Simulation summary

Within MACE-MPA-0 (machine-learned potential), Ca4SnGeTe6 in C2/m (remark: doubtful: the cell and its end members may not have kept one structure) is found to have a mixing energy relative to Ca2SnTe3 and Ca2GeTe3 in the Immm structure of -1.220 meV per atom.